## AlIn₄PAs₄ (Imm2), [100] axis strained uniaxially by +3%
r²SCAN+D4 results
strain energy per atom: 6.230 meV atom⁻¹
uniaxial tensile stress (negative in compression): 2.489 GPa

## Hg₂Cd₃Se₅ (R3m), -1% isotropic strain within the (101̄0) plane
Stillinger-Weber (force field) results
remark: without LO-TO splitting
maximum zone-center phonon frequency (no LO-TO splitting): 257 1/cm

## ilmenite-type NiMnO₃
LDA results
maximum site-projected spin moment: 2.355 μ_B
experiment: ordered moment = 2.2 μB (for Mn, neutron diffraction)

## K2NiF4-type rubidium tetrafluorozincate
PBEsol results
formation enthalpy: -2.6 eV atom⁻¹

## Ti₄S₅O (C2)
SevenNet-l3i5 (machine-learned potential) results
formation enthalpy: -1.6 eV atom⁻¹

## Si₂GeSn (Cm), [010] axis strained uniaxially by -0.5%
r2SCAN results
remark: doubtful: the gap is so narrow that the bands may be crossed or inverted
calculated VBM–CBM gap: 0.1 eV

## Ga₃As₂Sb (P3m1)
r²SCAN+D3(BJ) results
remark: doubtful: it includes the strain energy of another functional's geometry
formation enthalpy: -0.3 eV atom⁻¹

## Mg₄TeSe₃ (Pm3̄m), -2% isotropic strain within the (111) plane
PBEsol+D3(BJ)-ATM results
remark: without LO-TO splitting
maximum zone-center phonon frequency (no LO-TO splitting): 310 1/cm

## Pb3SnSTe3 (R3m), +2% uniaxial strain along [0001]
HSE06 results
lowest optical-branch frequency at the BZ center (negative for an imaginary mode): 29.22 1/cm

## NbW₃C₂N₂ (Pmm2), at the lattice parameters of Ta₃NbC₂N₂
r2SCAN results
bulk resistivity at room temperature: 42 micro-ohm cm

## Al₃Co₂Mo (P4/mmm)
PBEsol results
remark: without LO-TO splitting
maximum zone-center phonon frequency (no LO-TO splitting): 402 1/cm

## SnGe₂S₆ (C2/c)
r2SCAN results
remark: without LO-TO splitting
maximum zone-center phonon frequency (no LO-TO splitting): 422 1/cm

## Sn₂Ag (R3̄m)
r²SCAN-L results
formation enthalpy: 0.1 eV atom⁻¹

## Li₂KF₃ (Immm)
LDA results
formation enthalpy: -3.1 eV atom⁻¹

## NiScLiSi (F4̄3m)
HSE06 results
calculated smallest valence-to-conduction band gap at the same k-point: 1.352 eV
hole effective mass (harmonic mean over directions): 0.314 m0

## Hf₂MgC (R3m)
PBEsol results
bulk modulus: 102 GPa

## TiHf₂S₄Se₂ (P3m1)
r²SCAN+D3(BJ) results
remark: without LO-TO splitting
maximum zone-center phonon frequency (no LO-TO splitting): 339 1/cm

## ZrLi₂P₂ (P3̄m1)
PET-OMat-S (machine-learned potential) results
bulk modulus: 66 GPa

## Ga₂Tl₂Se₃Te (R3m), +0.8% isotropic strain within the (0001) plane
r²SCAN+D3(BJ) results
atomic volume: 29 Å³/atom

## Cu₃In (P6̄m2)
r²SCAN+SOC results
mean Fermi speed: 8.840 10⁵ m/s

## NbLa₂KO₆ (C2/m), +2% biaxial (001) strain at constant perpendicular cell length
PET-MAD-S 1.6 (machine-learned potential) results
strain energy per atom: 8.638 meV atom⁻¹
average in-plane stress (tensile positive): 4.155 GPa

## Al₅In₂As₄Sb₃ (R3m)
PBEsol results
G_VRH: 28.84 GPa
Young's modulus (Voigt–Reuss–Hill average): 74.08 GPa
c11: 99.06 GPa
c12: 38.18 GPa
c13: 32.04 GPa
c33: 112.8 GPa

## InCu₅F₈ (I4̄)
PBEsol results
remark: doubtful
average DOS within approximately ±0.4 eV of the Fermi level: 0.288 states/eV per atom

## TiSc₂N₃ (P3̄m1), at the lattice parameters of Sc₂HfN₃
r²SCAN+SOC results
average DOS within approximately ±0.2 eV of the Fermi level: 0.255 states/eV per atom